Calculations on 2H-tin(IV) sulfide (P-3m1) with hybrid DFT (HSE06) yield a theoretical band gap of 2.32 eV. Experimentally, it has a band gap of 2.31 eV.